AgTh2V3O12 [I4_1/amd] was studied in the study of doping limits (r²SCAN, against HSE06's band edges), where its p-type Fermi-level pinning energy above the valence-band maximum equals 1.66 eV.